Calculated properties

Compound & Symmetry & Case & Method & Remark & Result \\
\hline
Sr2Mg4SbAs3 & P-3m1 & - & r²SCAN+rVV10 & - & V/N 26 Å³ per atom \\
Ca4Ir2HgGe & #140 & - & r²SCAN & - & ρ 7.07 g/cc; energy relative to competing phases 221 meV/atom; atomization energy per atom 3.77 eV per atom; DOS(E_F) 0.88 per eV per atom \\
CsDyO2 & #194 & (0001) facet & G0W0 from r²SCAN, with the vacuum from r²SCAN & 4f levels left out & G0W0 ionization potential 3.13 eV; EA (G0W0) -1.77 eV \\
As2TeSe2 & #12 & - & r²SCAN+rVV10 & - & V/N 26 Å³ per atom \\
La4MgRu9Rh6As48 & #148 & - & r²SCAN & - & formation energy per atom -0.6 eV per atom \\
YGaO3 & #33 & spin polarization neglected & HSE & - & calculated minimum direct band gap 4.87 eV; ρ 5.12 g/cc \\
TiNb4S4 & #12 & - & r²SCAN & - & V/N 17 Å³ per atom \\
TiPd4In3 & #59 & - & r²SCAN & - & ρ 10.02 g/cc; energy relative to competing phases 11 meV/atom; atomization energy per atom 4.12 eV per atom; DOS(E_F) 0.48 per eV per atom \\
CuAlI4 & #82 & start: HSE06 & GW (G0W0 from HSE06) & - & calculated E_g 4.5 eV \\
Cs2PdSb2 & Cmcm & - & r²SCAN+rVV10 & - & calculated E_g 0.9 eV \\
Sc5As2S & #62 & - & r²SCAN & - & V/N 19 Å³ per atom \\
Mo20FeSi42 & P2 & - & r²SCAN & - & formation energy per atom -0.4 eV per atom \\